DFT results

r2SCAN meta-GGA predicts that tetragonal Ir5Mg3Si2 (P4/mbm) has a calculated density of 12.11 g/cm3, a decomposition energy (negative if stable) of 79 meV atom⁻¹, an E_coh per atom of 5.55 eV/atom and a density of states at the Fermi level of 0.29 per eV per atom.
r²SCAN+rVV10 predicts that rhombohedral InPrTe2 (R-3m) has a shear modulus G of 20 GPa and an E of 50 GPa.